Task: estimate the r2SCAN+rVV10 result for initially unpassivated rhodium (111) surface with sulfur adsorbed to an areal density of 1.3 atoms/nm² (cell area 0.75 nm²) (remark: from a provisional projection; r2SCAN+rVV10's magnetism here may be an artefact).
Answer: ICOHP averaged over the bonds from added S in a face-centred cubic (fcc) hollow to its 3 Rh neighbours -3.41 eV and average S-Rh bond order (ICOBI) for added S at an fcc hollow site bonded to 3 Rh 0.57